DFT results

Mg₄BiPN₆ [Cm, No. 8] by PET-OMat-S+D3(BJ) (machine-learned potential) → lowest zone-center optical phonon frequency (negative if imaginary) 154.2 cm^-1